First-principles data

Within hybrid DFT (HSE06), a Si–vacancy defect pair (Si_Ga–Vac_As) in zinc-blende GaAs (spin-1/2 center with charge +1, near-Cs symmetry) (remark: this charge is never the stable one) is found to have a sum of As atomic spin populations of 0.33 electrons, a sum of Ga atomic spin populations of 0.24 electrons and a sum of Si atomic spin populations of 0.43 electrons.